Calculations on rhodium replacing indium in tetragonal ordered In$_{0.5}$Al$_{0.5}$P (space group P$\bar{4}$m2) with hybrid DFT (HSE06) yield a lowest stable charge of -2 e.